According to DFT-HSE06, ZrNBr (P4/nmm) has a calculated band-gap energy of 3.35 eV.